According to harmonic transition-state theory on r2SCAN+rVV10//rev-vdW-DF2, MoO2Br2_ads + AlH3_ads → AlH3Br_ads + MoO2Br_ads over Mo(110) (remark: the same calculation in rev-vdW-DF2 missed its lab check on barriers; the path may rise further; only an estimate, as no saddle converged) has a log10 of the forward rate constant in s⁻¹ (200 °C, per site at unit coverages) of 3.4, a log10 of the forward rate constant in s⁻¹ (300 °C, per site at unit coverages) of 4.9 and a log10 of the forward rate constant in s⁻¹ (400 °C, per site at unit coverages) of 6.0.
According to harmonic transition-state theory on r2SCAN+rVV10//rev-vdW-DF2, H* + NbI2* → HI* + NbI* on Si-terminated NbSi2(10-12) (remark: the same calculation in rev-vdW-DF2 missed its lab check on barriers; the surface itself rearranges; a lower path, on which other bonds change too, may exist) has a log10 of the forward rate constant in s⁻¹ (200 °C, per site at unit coverages) of -14.0, a log10 of the forward rate constant in s⁻¹ (300 °C, per site at unit coverages) of -9.1, a log10 of the forward rate constant in s⁻¹ (400 °C, per site at unit coverages) of -5.7 and a log10 of the backward rate constant in s⁻¹ (300 °C, per site at unit coverages) of 7.0.
According to harmonic transition-state theory on RPBE//rev-vdW-DF2, the reaction Ru(CH2CHCHCH2)(PhEt)* → Ru(CH2CHCHCH)(PhEt)* + H* on Ru(0001) precovered with 7.5 NH per nm² (1.59 nm² cell, PhEt: ethylbenzene) (remark: may be too fast, as any rise to the separated fragments isn't counted; the reactant is unbound in this method, so this means little) has a log10 of the forward rate constant in s⁻¹ (200 °C) of 9.9, a log10 of the forward rate constant in s⁻¹ (300 °C) of 10.5 and a log10 of the forward rate constant in s⁻¹ (400 °C) of 11.0.
According to harmonic transition-state theory on rev-vdW-DF2, the reaction CoCl2* + SiI3* → CoCl* + SiClI3* on the Co/Si-terminated CoSi(100) surface (remark: this method missed its lab check on barriers; only an estimate, as no saddle converged; further bonds break past the saddle) has a log10 of the forward rate constant in s⁻¹ (200 °C, per site at unit coverages) of 5.8, a log10 of the forward rate constant in s⁻¹ (300 °C, per site at unit coverages) of 7.0 and a log10 of the forward rate constant in s⁻¹ (400 °C, per site at unit coverages) of 7.9.